Task: estimate the PBE0-D3(BJ)//ωB97X-D3(BJ) result for the gas-phase dissociative ionization e⁻ + AlCl2(SMe) → AlCl(SMe) + Cl⁺ + 2 e⁻ (remark: not checked against measurements).
Answer: thermochemical threshold at 0 K 17.84 eV

Q: What does B2GP-PLYP-D3(BJ)//ωB97X-D3(BJ) give for the gas-phase dissociative electron attachment e⁻ + RuCp(SiH3)(CO)2 → RuCp(SiH3)(CO)⁻ (rearranged) + CO (remark: not checked against measurements)?
A: The thermochemical threshold at 0 K is 0.83 eV.

Q: What does B2GP-PLYP-D3(BJ)//ωB97X-D3(BJ) give for the gas-phase dissociative ionization e⁻ + nPr → C2H4⁺ + CH3 + 2 e⁻ (parent molecule: propyl radical) (remark: not checked against measurements)?
A: The thermochemical threshold at 0 K is 11.25 eV.

Q: What does B2GP-PLYP-D3(BJ)//ωB97X-D3(BJ) give for the gas-phase dissociative electron attachment e⁻ + TeCl(SMe) → TeCl + SMe⁻ (remark: not checked against measurements)?
A: The thermochemical threshold at 0 K is 0.47 eV.